According to r²SCAN+SOC, a neutral palladium-site vacancy in scandium palladium arsenide Sc5Pd2As (Fmmm) (calculated in a cell of 32 atoms) has a DOS near E_F (about ±0.4 eV) of 0.887 states/eV per atom. According to LDA, the yttrium gold silicide YAuSi (P63/mmc) has a DOS near E_F (about ±0.4 eV) of 0.474 states/eV per atom. At the PBEsol+SOC level, a tin substitutional on iron in iron monosilicide (Pm-3m) (Sn doping level: 12.5%) shows a DOS near E_F (about ±0.4 eV) of 0.629 states/eV per atom, a total magnetization of the cell of 2.614 μ_B, a highest spin magnetic moment among all atomic sites of 0.751 μ_B and a magnitude of the largest atomic orbital magnetic moment of 0.007 μ_B. According to BEEF-vdW, a boron substitutional on carbon (next to 4 Ge) in Ge6Si5C3 (Cm) (1 out of 6) has a DOS near E_F (about ±0.4 eV) of 0.098 states/eV per atom. According to GFN1-xTB (tight binding), a bismuth substitutional on selenium (site 1 of 2) in 3R-niobium diselenide (1 out of 32) (remark: doubtful: the cells may differ in a second way, such as a distortion that only some of them made, so their differences needn't come from the stated change) has a DOS near E_F (about ±0.4 eV) of 0.996 states/eV per atom. At the LDA level, Hf substituting for Ni in L12 Ni3Fe (Pm-3m) (1 in 24) shows a DOS near E_F (about ±0.4 eV) of 1.045 states/eV per atom, a spin polarization near the Fermi level of -54.05 % and a highest spin magnetic moment among all atomic sites of 2.732 μ_B. At the r²SCAN-L level, a neutral vanadium-site vacancy in vanadium molybdenum boride V2MoB6 (P6/mmm) (calculated in a cell of 54 atoms) shows a DOS near E_F (about ±0.4 eV) of 0.416 states/eV per atom. According to r²SCAN+D3(BJ), ZrW3S6Te2 (Imm2) has a DOS near E_F (about ±0.4 eV) of 0.372 states/eV per atom. According to HSE12s, a niobium substitutional on tantalum in Ta2RhAl3 intermetallic (P63/mmc) (1 out of 12) has a DOS near E_F (about ±0.4 eV) of 0.483 states/eV per atom. According to r²SCAN, TaIrCo4 (F-43m) has a DOS near E_F (about ±0.4 eV) of 0.991 states/eV per atom, a spin polarization near the Fermi level of -59.36 % and a highest spin magnetic moment among all atomic sites of 1.914 μ_B. At the GFN1-xTB (tight binding) level, a phosphorus substitutional on germanium (site 5 of 6) in Ge6C (C2/m) (1 out of 24) shows a DOS near E_F (about ±0.4 eV) of 0.185 states/eV per atom. According to optB88-vdW, a copper substitutional on magnesium in AlB2-type magnesium diboride (Cu doping level: 4.17%) (remark: doubtful: the k-mesh, or the interpolation on it, may be too coarse) has a DOS near E_F (about ±0.4 eV) of 0.215 states/eV per atom. According to HSE06, neutral antisite silicon on the copper sublattice in scandium rhodium copper silicide ScRhCuSi2 (I-4m2) (calculated in a cell of 25 atoms) has a DOS near E_F (about ±0.4 eV) of 0.385 states/eV per atom. At the HSE06 level, a neutral gallium-site vacancy in Ir7Ga intermetallic (Fm-3m) (calculated in a cell of 32 atoms) (remark: doubtful) shows a DOS near E_F (about ±0.4 eV) of 0.539 states/eV per atom. At the SG4 level, the titanium tin oxide Ti6Sn2O (Fm-3m) shows a DOS near E_F (about ±0.4 eV) of 1.140 states/eV per atom. At the r²SCAN level, antiperovskite NiFe3N shows a DOS near E_F (about ±0.4 eV) of 0.741 states/eV per atom, a spin polarization near the Fermi level of -76.98 %, a polycrystalline shear modulus in the Voigt-Reuss-Hill approximation of 53.86 GPa, a Young's modulus (Voigt–Reuss–Hill average) of 148.5 GPa, an elastic tensor component C11 of 308.8 GPa and an elastic tensor component C12 of 152.3 GPa. At the PBEsol level, an iodine substitutional on tellurium in Cu2SiTe4 (I-42m) (I doping level: 3.12%) shows a DOS near E_F (about ±0.4 eV) of 0.565 states/eV per atom. According to r²SCAN+D3(BJ), Si8CGe7 (Pm) has a DOS near E_F (about ±0.4 eV) of 0.056 states/eV per atom. At the LDA level, Ge substituting for As (next to 1 As and 3 Re) in Re3As7 (Im-3m) (1 in 28) shows a DOS near E_F (about ±0.4 eV) of 0.428 states/eV per atom. According to r²SCAN, a platinum substitutional on palladium in PdTl2 intermetallic (I4/mcm) (1 out of 8) has a DOS near E_F (about ±0.4 eV) of 0.410 states/eV per atom. According to MS-B86bl, a manganese substitutional on magnesium (next to 4 Mg and 12 Zn) in Mg3IrZn8 intermetallic (P3m1) (1 out of 9) has a DOS near E_F (about ±0.4 eV) of 0.256 states/eV per atom, a spin polarization near the Fermi level of -16.98 %, a total magnetization of the cell of 2.579 μ_B and a highest spin magnetic moment among all atomic sites of 3.669 μ_B. At the BEEF-vdW level, neutral antisite platinum on the scandium sublattice in scandium platinum phosphide ScPt5P (P4/mmm) (calculated in a cell of 28 atoms) shows a DOS near E_F (about ±0.4 eV) of 0.467 states/eV per atom. According to PBEsol, a neutral rhodium-site vacancy (site 2 of 2) in RuRh3Al4 intermetallic (Pmmm) (calculated in a cell of 32 atoms) has a DOS near E_F (about ±0.4 eV) of 0.243 states/eV per atom. At the r²SCAN+rVV10 level, an osmium substitutional on iron in FeCo4Ga3 intermetallic (P4/mmm) (1 out of 4) shows a DOS near E_F (about ±0.4 eV) of 0.412 states/eV per atom, a spin polarization near the Fermi level of 15.69 % and a highest spin magnetic moment among all atomic sites of 3.132 μ_B. At the PBEsol level, a lead substitutional on arsenic (site 4 of 4) in zirconium arsenide Zr7As4 (P-1) (1 out of 16) shows a DOS near E_F (about ±0.4 eV) of 0.720 states/eV per atom. At the MS0 level, a tin substitutional on platinum in L11 CuPt (R-3m) (1 out of 16) shows a DOS near E_F (about ±0.4 eV) of 0.522 states/eV per atom. According to BEEF-vdW, cubic BaFeO3 (Pm-3m) has a DOS near E_F (about ±0.4 eV) of 0.273 states/eV per atom, a spin polarization near the Fermi level of -26.67 % and a highest spin magnetic moment among all atomic sites of 2.903 μ_B. At the HSE06 level, a neutral silicon-site vacancy in platinum gallium silicide Pt2GaSi (P21/m) (calculated in a cell of 32 atoms) shows a DOS near E_F (about ±0.4 eV) of 0.231 states/eV per atom. According to r²SCAN+rVV10, a lead substitutional on tin (next to 3 S and 3 Se) in Sn4NbS8Se2 (P-3m1) (1 out of 16) has a DOS near E_F (about ±0.4 eV) of 0.179 states/eV per atom. According to PBEsol, a neutral Au vacancy in La2Pt3AuAl4 (P-4m2) (40-atom cell) has a DOS near E_F (about ±0.4 eV) of 0.689 states/eV per atom. At the HISS level, Ti2Pt3Pd3 intermetallic (P63/mmc) shows a DOS near E_F (about ±0.4 eV) of 0.175 states/eV per atom. At the HSE06 level, V2AlC MAX phase (P63/mmc) shows a DOS near E_F (about ±0.4 eV) of 0.390 states/eV per atom.